Simulation summary

Within r²SCAN, H_i diffusion in Ti2AlN in P63/mmc, hexagonal (at the highest saddle for diffusion within the (001) plane, H next to 1 Al and 2 Ti) is found to have a partial charge on hydrogen from Bader analysis of -0.96 e and a volume of the H atom's Bader basin of 6.8 Å^3.
Sb_Al in sapphire (alumina) (charge -2, Sb relaxed off the site) was studied in HSE, where its d(Sb–O) for the 3 closest O neighboring Sb or its starting site equals 2.08 Å, its Sb–O stretching force constant for the 3 nearest O atoms among the neighbors of Sb and of its initial site equals 11.1 eV/Å², its Sb–O distance (4th to 6th nearest O among the neighbors of Sb and of its initial site) equals 2.76 Å and its Sb–O stretching force constant for the 4th to 6th nearest O among the neighbors of Sb and of its initial site equals 2.4 eV/Å².
The reaction O-H* + MoO2(acac)2 → O-MoO(OH)(acac)2* (MoO2(acac)2 = bis(acetylacetonato)dioxomolybdenum) on β-Si3N4(0001) with 6.0 OH/nm² and 6.0 NH/nm² (1.50 nm² cell, gas at 10 Pa) was studied in transition-state theory on optB88-vdW//r2SCAN+rVV10 (remark: r2SCAN+rVV10 missed its lab check on sticking probabilities; a higher saddle may lie on the way; an unconfirmed saddle; from a constrained structure, not a true saddle; the product can fall back, so it assumes a further step that takes 1 s; the slab has a lower form; with estimated vibrations), where its log10 of net reaction events per site per second at 150 °C, disregarding competing reactions equals -8.8, its log10 of net reaction events per site per second at 250 °C, disregarding competing reactions equals -8.6, its log10 of net reaction events per site per second at 350 °C, disregarding competing reactions equals -9.8 and its log10 of net reaction events per site per second at 450 °C, disregarding competing reactions equals -10.7.
Cl_Si in diamond cubic silicon (charge +2, spin 1/2, about C2v symmetry) was studied in DD-PBE0 on HSE06 geometries, where its net unpaired spin on all chlorine atoms combined equals 0.05 electrons and its net unpaired spin on all silicon atoms combined equals 0.95 electrons.
the C2H2 adsorbate on Mo(110) was studied in detailed balance with unit sticking on rev-vdW-DF2 (remark: this method missed its lab check on binding energies), where its log10 k_des(200 °C) in s⁻¹ equals -26.5, its log10 k_des(300 °C) in s⁻¹ equals -18.9 and its log10 k_des(400 °C) in s⁻¹ equals -13.6.
The reaction Ru(PhEt)(Et-chd) → Ru(PhEt)* + Et-chd (Ru(PhEt)(Et-chd) = (1-ethyl-1,4-cyclohexadiene)(ethylbenzene)ruthenium) at a full inhibitor layer of acetic acid (bound by AcOH + OH* → C2H3O2* + H2O; 3.4 per nm²) on amorphous SiO2 surface with an OH density of 4.1 nm⁻² (1.45 nm² cell) was studied in HSE06-D3(BJ)//r2SCAN+rVV10 (remark: not checked against measurements; one patch of a glass that a learned potential made; the slab has a lower form), where its ΔEr for non-interacting reactants going to non-interacting products equals 2.24 eV.
Within r2SCAN-D4//ωB97X-D3(BJ), the gas-phase dissociative electron attachment e⁻ + Rh(EtCp)(C2H4)2 → Rh(EtCp)(C2H4)⁻ + C2H4 (remark: not checked against measurements) is found to have a 0 K thermochemical threshold energy of 0.79 eV.
Within LC-ωPBE, a Ge dangling bond backed by two Si and one Ge near the interface of SiO2 on relaxed Si0.25Ge0.75(001) (1.4 Å into the Si0.25Ge0.75 from interface 1, total charge 0, reaction: Ge• + H2 → Ge-H + H) (remark: one path at one site in one model; the released atom ends up bonded, not free; the same calculation in HSE06 missed its lab check) is found to have an energy of the initial state with respect to the neutral dangling bond plus free H2 of 0.19 eV, an ETS relative to neutral DB + H2(g) of 1.48 eV and a reaction energy ΔEr with non-interacting reactants and non-interacting products of 1.27 eV.
a V_O defect in the TiN(001)–a-ZrO2–TiN(001) sandwich (2.0 Å from the electrode's outer plane at interface 1, at a site bonded to 1 Ti + 3 Zr, 8.6×10¹³ per cm²) was studied in GGA-PBEsol (remark: one site in one model; not checked against measurements), where its E_f at the electrode's EF (O2 molecule reference) equals 5.29 eV, its oxygen scavenging energy of this site, with the O ending as an interstitial in the electrode interior (negative = favorable) equals 6.84 eV and its O scavenging energy with this site's O substituting at an already empty N site in the electrode (negative = energy gain) equals 0.98 eV.
An O atom (bonded to 1 In, 1 Ga and 2 Zn at 1.84 to 2.19 Å) (the higher in coupling of 2 such) in amorphous oxide with a metal composition of In:Ga:Zn = 2:1:3 (defect-free, quenched sample 2) was studied in r2SCAN with semicore states (remark: such values missed their lab check; a learned potential made the glass), where its ¹⁷O quadrupolar coupling constant C_Q equals 2.11 MHz.
aluminum–titanium co-doped tetragonal ZrO2 (P42/nmc), on 12.5% and 6.25% of cation sites respectively, with 3.12% of O sites vacant as compensation (stress-free, one quasi-random Zr26Al4Ti2O62 cell) was studied in r2SCAN+rVV10 (remark: the tetragonal cell is distorted, and is tetragonal only on average), where its mean Born effective charge on Al atoms equals 3.19 e, its mean Born effective charge on Zr atoms equals 5.28 e, its mean Born effective charge on Ti atoms equals 4.93 e and its mean Born effective charge on O atoms equals -2.58 e.
Cr_Hf in baddeleyite-type hafnium oxide (charge +2, spin 1, about C1 symmetry, nucleus: O with 3 Hf at 2.17 to 2.41 Å and 1 Cr at 2.18 Å, 2.18 Å from the atom with the most spin) was studied in HSE (remark: a lower, rearranged state exists), where its ¹⁷O HFC principal value Aii (lowest in magnitude) equals -1.04 MHz, its ¹⁷O HFC principal value Aii (second largest in magnitude) equals 2.81 MHz, its largest-magnitude principal value of the ¹⁷O hyperfine tensor equals -12.9 MHz and its core correction A1c to the ¹⁷O Fermi-contact hyperfine coupling equals 2.88 MHz.
Within HISS, defect complex of an oxygen vacancy and an added nitrogen atom near the a-Al2O3/a-In3GaZn2O8 heterointerface (0.4 Å into the amorphous In3GaZn2O8 from interface 1) (remark: one site in one model; a lower structure may be missing; not checked against measurements) is found to have a nitrogen binding energy (positive when bound, relative to the free atom) for a midgap Fermi level in amorphous In3GaZn2O8 of -0.07 eV and a N binding energy with EF at the conduction band edge of a-In3GaZn2O8 (free-atom reference, positive = bound) of 3.23 eV.
Within r2SCAN with spin–orbit coupling, TaPt2 in Cmcm, orthorhombic (r2SCAN structure, axes c < b < a) is found to have an areal ballistic conductance for transport normal to the (001) plane of 0.511 ×10¹⁵ S/m², an areal ballistic conductance for transport normal to the (100) plane of 0.378 ×10¹⁵ S/m², an areal ballistic conductance for transport normal to the (010) plane of 0.470 ×10¹⁵ S/m², an areal ballistic conductance for transport normal to the (110) plane of 0.461 ×10¹⁵ S/m², an areal ballistic conductance for transport normal to the (101) plane of 0.488 ×10¹⁵ S/m² and an areal ballistic conductance for transport normal to the (011) plane of 0.455 ×10¹⁵ S/m².
Within r2SCAN-D4//ωB97X-D3(BJ), the ionizing electron–NiCl(NH2) collision producing NiCl + NH2⁺ + 2e in the gas phase (remark: not checked against measurements) is found to have a 0 K thermochemical threshold energy of 14.52 eV.
The reaction O-H* + AlCl3 → O-AlCl2* + HCl (first ligand exchange) on hydroxylated wurtzite ZnO(0001), with 5.6 bridging OH per nm² (1.08 nm² cell) was studied in ωB97M-V//r2SCAN+rVV10 (remark: r2SCAN+rVV10 missed its lab check on barriers; the polar slab has an unscreened field), where its transition-state energy relative to an intermediate equals 2.20 eV, its saddle-point energy relative to the separated reactants equals -2.20 eV and its barrier for the back reaction out of an intermediate equals 1.69 eV.
Within binary-encounter-Bethe (BEB) theory on Hartree-Fock orbitals with an ωB97M-V threshold, gaseous TiCl3(NHtBu) (name: (tert-butylamido)trichlorotitanium) (remark: not checked against measurements; Hartree-Fock's electronic state may differ from DFT's) is found to have a σ_ion (total, electron impact, 70 eV) of 23.8 Å², a σ_ion (total, electron impact, 100 eV) of 23.3 Å², a σ_ion (total, electron impact, 200 eV) of 18.6 Å², a σ_ion (total, electron impact, 500 eV) of 10.9 Å² and a σ_ion (total, electron impact, 1000 eV) of 6.61 Å².
Within HISS + transition-state theory with a kT/h prefactor, a Si dangling bond (backed by two O and one Si) near the interface of SiO2 on Si0.75Ge0.25(110) strained to Si (1.4 Å into the amorphous SiO2 from interface 1, total charge 0, reaction: Si-H + H2O → Si-OH + H2) (remark: one path at one site in one model; not checked against measurements) is found to have a common logarithm of the forward rate coefficient in s⁻¹, with zero-point correction, at 125 °C of -8.8 and a common logarithm of the forward rate coefficient in s⁻¹, with zero-point correction, at 400 °C of 0.3.
Within r2SCAN+rVV10, a Si dangling bond (backed by three N) near the interface of Si3N4 on the polar faces of GaN (1.0 Å into the amorphous Si3N4 from interface 2, the N face, (000-1), of GaN against Si3N4, total charge 0, reaction: Si• + H2O → Si-OH + H) (remark: one path at one site in one model; the released atom ends up bonded, not free; not checked against measurements) is found to have a barrier for the forward reaction of 0.16 eV.
Pt_Al in CuAu-ordered Ga0.5Al0.5As (an ordered alloy) was studied in HSE, where its highest stable charge state equals 1 e and its lowest stable charge state equals -2 e.
Within r2SCAN ΔSCF on r2SCAN+rVV10 geometries, a Si atom (bonded to 4 O, and to O of the surface) of intact adsorbed Si(OEt)4 on OH-terminated amorphous InGaZnO4 (6.9 OH nm⁻²) (coverage 0.86 per nm²) (remark: not checked against measurements; one small patch, and a learned potential made the glass; the surface is metastable, as it has a lower form; partly dissociated, with a bond stretched by over 18%; a bond of the surface opens) is found to have a core-level Si 2p3/2 binding-energy shift (relative to Si bonded to 4 O in gaseous Si(OEt)4) of -0.64 eV, an initial-state part of the Si 2p3/2 shift (relative to Si bonded to 4 O in gaseous Si(OEt)4) of 0.53 eV and a final-state (screening) part of the Si 2p3/2 shift (relative to Si bonded to 4 O in gaseous Si(OEt)4) of -1.17 eV.
the reaction Cu(P(CH3)3)(acac)* → Cu(acac)* + P(CH3)3* on Al-terminated θ-CuAl2(001) (acac: acetylacetonate) was studied in r2SCAN+rVV10//rev-vdW-DF2 (remark: this method puts whole depositions too far uphill; a bond is so stretched that an adsorbate may be little more than its pieces; the surface itself rearranges), where its ΔE_rxn (species adsorbed separately) equals 0.12 eV.
Within r2SCAN-D4/SMD//B3LYP-D4, the SiF(SiH3)3 + NH3 reaction yielding HF + Si(NH2)(SiH3)3 in water (undissociated molecules at 1 mol/L in pure water, no explicit solvent) (remark: checked against only a few measurements; the continuum hydrates HF too weakly) is found to have a reaction Gibbs energy ΔrG at 25 °C of 68.8 kJ mol⁻¹.
Within rev-vdW-DF2, free-standing monolayer WSi2N4 (remark: such values missed their lab check) is found to have an EV relative to E_vac of -5.35 eV.
Within RPBE//rev-vdW-DF2, Al/Ni-terminated NiAl(110) with an adlayer of Cl atoms (0.94 nm² cell) (remark: not checked against measurements; lies above a mixture of thinner and denser layers in rev-vdW-DF2) is found to have a mean formation energy per adsorbate at 3.2 per nm², against Cl2(g) of -1.51 eV, a mean formation energy per adsorbate at 4.3 per nm², against Cl2(g) of -1.52 eV, a mean formation energy per adsorbate at 5.3 per nm², against Cl2(g) of -1.56 eV and a mean formation energy per adsorbate at 7.5 per nm², against Cl2(g) of -1.55 eV.
the reaction C2H5* → C2H4* + H* on Si-terminated ZrSi2(021) (axes c < a < b) was studied in harmonic transition-state theory on rev-vdW-DF2 (remark: this method missed its lab check on barriers), where its base-10 logarithm of the forward reaction rate constant in s⁻¹ at 200 °C equals -2.4, its base-10 logarithm of the forward reaction rate constant in s⁻¹ at 300 °C equals 0.2, its base-10 logarithm of the forward reaction rate constant in s⁻¹ at 400 °C equals 2.1 and its 300 °C reverse rate constant per site at unit coverages, log10(k/s⁻¹) equals 2.1.
Within GGA-PBEsol, LiRuIn2 in Fm-3m, cubic (remark: not checked against measurements) is found to have a resistivity–mean free path product, constant-λ approximation of 9.80 ×10⁻¹⁶ Ω m².
the surface reaction SiCl2* → SiCl* + Cl* on the Si-terminated IrSi(011) surface (axes b < a < c) was studied in rev-vdW-DF2 (remark: not checked against measurements), where its ΔE_rxn (species adsorbed separately) equals -0.03 eV.
Nb substituting for Al at an intrinsic stacking fault (ISF) on (111) in aluminum in Fm-3m, cubic was studied in r2SCAN (VASP), where its niobium Bader net charge at the nearest site to the fault plane equals -0.3 e, its closest niobium–aluminum contact at the position nearest the plane of the fault equals 2.801 Å, its distance of the Nb atom from its nominal position when occupying the site nearest the fault plane equals 0.08 Å, its net atomic charge of Nb from Bader analysis, far from the fault equals -0.4 e, its d_min(Nb–Al) far from the fault equals 2.815 Å and its off-center displacement of Nb far from the fault equals 0.00 Å.
Within optB88-vdW on rev-vdW-DF2 geometries, an ordered monolayer of the alkyne C8H6 (R-C≡CH → RCC* + ½ H2, R = phenyl) on Cu(111) (clean surface) (4.55 molecules per nm², 2 per cell) (remark: not checked against measurements; noisy by about 0.05 eV) is found to have a work function of the unfunctionalized surface of 5.09 eV.
the reaction ScCl3(C2H4)(g) + e⁻ → ScCl3⁻(g) + C2H4(g) was studied in CCSD(T)//ωB97X-D3(BJ) (remark: not checked against measurements), where its 0 K thermochemical threshold energy equals -0.87 eV.
the gas-phase reaction VO(OEt)3 → VO(OEt)2 + OEt was studied in CCSD(T)//PBE0-D3(BJ) (remark: not checked against measurements), where its bond dissociation enthalpy at 298 K equals 372.3 kJ mol⁻¹.